compound  space group  functional  result
Fe1 Se6 Ta2  P6_3/mcm, #193  DFT-HSE06  calculated E_g (direct) 1.63 eV
BaAl(BO3)F2 (barium aluminum borate difluoride)  P-62c, #190  TASK  calculated smallest vertical gap minus fundamental gap at the TASK level 0.17 eV